DFT results

Within DFT (PBEsol), Ni7Ge [Fm-3m] (+3.6% biaxial strain in the (001) plane, other dimensions held) is found to have an electronic density of states near the Fermi level (within about 0.2 eV) of 1.384 states/eV per atom, a spin polarisation of the electronic states near the Fermi level of -65.21 %, a highest spin magnetic moment among all atomic sites of 0.626 μB, a strain energy of 37.27 meV atom⁻¹ and a mean in-plane stress σ∥ (positive = tensile) of 14.13 GPa.